Simulation summary

HSE predicts that an interstitial H atom near the interface of a GeO2 layer on Ge(110) (1.8 Å into the amorphous GeO2 from interface 2, bonded to 1 O at charge +1, bonded to 1 O at charge -1) (remark: one site in one model; a metastable level; the H stays a proton, with its electrons on the stack's own atoms; this method missed its lab check) has a 0/-1 trap level above the germanium valence band edge of 0.56 eV, an E_CBM(Ge) − ε(0/-1) of 0.11 eV, an ε(0/-1) − E_VBM, a-GeO2 of 3.94 eV and a thermodynamic transition level (0/-1), energy below the conduction band minimum of amorphous GeO2 of 1.25 eV.

DD-PBE0 on HSE06 geometries predicts that the scandium-tantalum pair (Sc_{Hf}–Ta_{Hf}) in monoclinic hafnium(IV) oxide (charge +1, spin 1/2, about C1 symmetry, nucleus: Sc with 7 O at 2.05 to 2.31 Å, part of the defect, 2.19 Å from the atom with the most spin) (remark: not checked against measurements) has a scandium-45 quadrupole coupling constant (QCC) of -14.1 MHz.

r²SCAN predicts that As-doped β-Ga2O3 (C2/m, 4.17% of Ga sites substituted, 1.6×10²¹ cm⁻³) (periodic array of neutral dopants, site beside 6 O, at the undoped r2SCAN lattice, site symmetry m, no spin-orbit coupling) (remark: not checked against measurements; another form is close in energy, and other methods may prefer it) has a computed band centre of the As s gap band above the VBM of 1.69 eV, a computed lower bound of the As s defect band in the gap, referenced to the VB edge of 1.49 eV, a computed maximum energy of the As s-like band in the gap above the valence band edge of 1.79 eV, an occupation fraction of the As s-derived gap state of 100 % and an As s gap level, fraction on As of 28 %.

HSE predicts that the titanium-vacancy pair (Ti_{Si}–V_{N}) in β-trisilicon tetranitride (on the N site with 3 Si neighbours at a mean 1.73 Å, net spin 0 μB at charge +1 and 1 μB at charge 0) has a (0/+) charge transition level above the VBM of 1.87 eV and a (0/+) charge transition level below the CBM of 3.90 eV.

r²SCAN predicts that the near-interface arsenic dangling bond (backed by two gallium atoms and one aluminum atom) in a stack of Al2O3 on arsenic-terminated GaAs(001) (1.0 Å into the GaAs from interface 2, the lower As-terminated (001) face of GaAs against Al2O3, total charge -1, reaction: As-H + H in a bond of the channel → bare As + H2) (remark: one path at one site in one model; a route with other bond changes is lower; the bonds that change differ from those named; only H's modes are counted; not checked against measurements) has a zero-point energy correction to the forward activation energy, with hydrogen of -0.090 eV, a zero-point energy correction to the forward activation energy, with deuterium of -0.064 eV, a ΔZPE‡_rev (H) of -0.087 eV, a ΔZPE‡_rev (D) of -0.061 eV, a ZPE correction to the reaction energy (H) of -0.003 eV and a zero-point vibrational energy (ZPVE) correction to the energy of reaction, deuterium case of -0.002 eV.

r2SCAN with semicore states gives a Zn atom (bonded to 4 O at 1.91 to 2.12 Å) in amorphous gallium zinc oxide with an atomic Ga:Zn ratio of 2:1 (defect-free, quenched sample 5) (remark: such values missed their lab check; a learned potential made the glass; the sign means little, as η is near 1) an electric quadrupole interaction constant C_Q(⁶⁷Zn) of -16.5 MHz.

HSE06 on r2SCAN geometries gives a Ga atom (bonded to 4 O; 3.20 Å from the defect) at an O vacancy (charge +2; the missing O was bonded to 2 Ga and 1 Zn; nearest metals Zn at 1.8 Å, Ga at 2.0 Å, Ga at 2.4 Å, Ga at 3.0 Å and Zn at 3.2 Å) in amorphous gallium zinc oxide with an atomic Ga:Zn ratio of 1:1 (remark: such values missed their lab check; a learned potential made the glass) a ⁷¹Ga C_Q of 23.1 MHz.

G0W0@ωB97X-D3(BJ)//ωB97X-D3(BJ) gives gaseous Ga(CH2SiMe3)Cl2 (name: dichloro(trimethylsilylmethyl)gallium) (remark: not checked against measurements) a binding energy of occupied level 2 counted down from the HOMO, degenerate levels counted once of 11.3 eV, a binding energy of occupied level 3 counted down from the HOMO, degenerate levels counted once of 11.3 eV, a binding energy of occupied level 4 counted down from the HOMO, degenerate levels counted once of 11.6 eV, a binding energy of occupied level 5 counted down from the HOMO, degenerate levels counted once of 11.8 eV, a binding energy of occupied level 6 counted down from the HOMO, degenerate levels counted once of 12.1 eV and a binding energy of occupied level 7 counted down from the HOMO, degenerate levels counted once of 12.7 eV.